Simulation summary

* cubic ZrPt3, r2SCAN structure: PBEsol + Boltzmann transport with a constant mean free path (remark: not checked against measurements) orbital magnetoresistance with the field perpendicular to the current (three-axis average, field × mean free path = 100 T nm) 1.2 %, orbital magnetoresistance with the field perpendicular to the current (three-axis average, field × mean free path = 1000 T nm) 71 %, longitudinal orbital magnetoresistance Δρ/ρ at Bℓ = 100 T nm, averaged over three axes 0.062 %, longitudinal orbital magnetoresistance Δρ/ρ at Bℓ = 1000 T nm, averaged over three axes 0.72 %
* orthorhombic Pd2Ga [Pnma], r2SCAN structure, axes b < a < c: r2SCAN with spin–orbit coupling + Boltzmann transport with a constant mean free path (remark: not checked against measurements) orbital magnetoresistance with the field perpendicular to the current (three-axis average, field × mean free path = 100 T nm) 2.6 %, orbital magnetoresistance with the field perpendicular to the current (three-axis average, field × mean free path = 1000 T nm) 59 %, longitudinal orbital magnetoresistance Δρ/ρ at Bℓ = 100 T nm, averaged over three axes 1.0 %, longitudinal orbital magnetoresistance Δρ/ρ at Bℓ = 1000 T nm, averaged over three axes 19 %
* Heusler LuCu2In [Fm-3m], r2SCAN structure: LAK + Boltzmann transport with a constant mean free path (remark: not checked against measurements) orbital magnetoresistance with the field perpendicular to the current (three-axis average, field × mean free path = 100 T nm) 1.2 %, orbital magnetoresistance with the field perpendicular to the current (three-axis average, field × mean free path = 1000 T nm) 47 %, longitudinal orbital magnetoresistance Δρ/ρ at Bℓ = 100 T nm, averaged over three axes 0.63 %, longitudinal orbital magnetoresistance Δρ/ρ at Bℓ = 1000 T nm, averaged over three axes 11 %
* Re2SbO6 [C2/c], r2SCAN structure, axes b < c < a: HSE06 + Boltzmann transport with a constant mean free path (remark: not checked against measurements) orbital magnetoresistance with the field perpendicular to the current (three-axis average, field × mean free path = 100 T nm) 1.2 %, orbital magnetoresistance with the field perpendicular to the current (three-axis average, field × mean free path = 1000 T nm) 39 %, longitudinal orbital magnetoresistance Δρ/ρ at Bℓ = 100 T nm, averaged over three axes 0.54 %, longitudinal orbital magnetoresistance Δρ/ρ at Bℓ = 1000 T nm, averaged over three axes 11 %
* covellite cupric sulfide [P6_3/mmc], r2SCAN structure: LAK + Boltzmann transport with a constant mean free path (remark: not checked against measurements) orbital magnetoresistance with the field perpendicular to the current (three-axis average, field × mean free path = 100 T nm) 0.87 %, orbital magnetoresistance with the field perpendicular to the current (three-axis average, field × mean free path = 1000 T nm) 29 %, longitudinal orbital magnetoresistance Δρ/ρ at Bℓ = 100 T nm, averaged over three axes 0.56 %, longitudinal orbital magnetoresistance Δρ/ρ at Bℓ = 1000 T nm, averaged over three axes 6.1 %
* tetragonal K2Mg5Sn3 [I4/mmm], r2SCAN structure: HSE06 + Boltzmann transport with a constant mean free path (remark: not checked against measurements) orbital magnetoresistance with the field perpendicular to the current (three-axis average, field × mean free path = 100 T nm) 7.3 %, orbital magnetoresistance with the field perpendicular to the current (three-axis average, field × mean free path = 1000 T nm) 160 %, longitudinal orbital magnetoresistance Δρ/ρ at Bℓ = 100 T nm, averaged over three axes 2.5 %, longitudinal orbital magnetoresistance Δρ/ρ at Bℓ = 1000 T nm, averaged over three axes 20 %
* hexagonal HfCuGa [P6_3/mmc], r2SCAN structure: HSE06 + Boltzmann transport with a constant mean free path (remark: not checked against measurements; the lattice has imaginary phonons at 295 K in one or more functionals) orbital magnetoresistance with the field perpendicular to the current (three-axis average, field × mean free path = 100 T nm) 1.2 %, orbital magnetoresistance with the field perpendicular to the current (three-axis average, field × mean free path = 1000 T nm) 37 %, longitudinal orbital magnetoresistance Δρ/ρ at Bℓ = 100 T nm, averaged over three axes 0.62 %, longitudinal orbital magnetoresistance Δρ/ρ at Bℓ = 1000 T nm, averaged over three axes 15 %
* hexagonal dinickel germanide [P6_3/mmc], r2SCAN structure: HSE06 + Boltzmann transport with a constant mean free path (remark: not checked against measurements; the lattice has imaginary phonons at 295 K in one or more functionals) orbital magnetoresistance with the field perpendicular to the current (three-axis average, field × mean free path = 100 T nm) 0.73 %, orbital magnetoresistance with the field perpendicular to the current (three-axis average, field × mean free path = 1000 T nm) 20 %, longitudinal orbital magnetoresistance Δρ/ρ at Bℓ = 100 T nm, averaged over three axes 0.36 %, longitudinal orbital magnetoresistance Δρ/ρ at Bℓ = 1000 T nm, averaged over three axes 9.1 %